orthorhombic NbGaO4 (Cmcm) by GGA-PBEsol => bulk modulus 88 GPa
tetragonal In2B2AsSb3 (P-4m2) by HSE => bulk modulus 71 GPa
orthorhombic WNbSi (Pnma) by PET-OMat-S (machine-learned potential) => bulk modulus 218 GPa
monoclinic ordered CuAlTe1.5S0.5 (C2) by PET-OMat-S (machine-learned potential) => bulk modulus 56 GPa
C15 Cr2Zr (Fd-3m) by r²SCAN => bulk modulus 192 GPa [experiment: bulk modulus 162 GPa (C15)]
trigonal SnInNaF6 (P312) by HSE => bulk modulus 21 GPa
BaIr2BP (I4mm) by GGA-PBEsol => bulk modulus 109 GPa
CsKLa2O4 (P-6m2) by PET-OMat-S+D3(BJ) (machine-learned potential) => bulk modulus 67 GPa
tetragonal Al2CuRh3 (P4/mmm) by GGA-PBEsol => bulk modulus 213 GPa
BeCdSi2P4 (I-4) by GGA-PBEsol => bulk modulus 89 GPa
Rb2AsCl5 (I4mm) by LDA => bulk modulus 18 GPa
monoclinic SnPbSSe (Cm) by GGA-PBEsol => bulk modulus 35 GPa
MgY2Cu (P4/mmm) by GGA-PBEsol => bulk modulus 52 GPa
trigonal InSrO6I (P312) by PET-MAD-S 1.6 (machine-learned potential) => bulk modulus 86 GPa
tetragonal Lu3Ba (P4/mmm) by PET-MAD-S 1.6 (machine-learned potential) => bulk modulus 30 GPa
tetragonal Ni2ZrSi2 (I4/mmm), pressure: 2.5 GPa by GGA-PBEsol => bulk modulus 196 GPa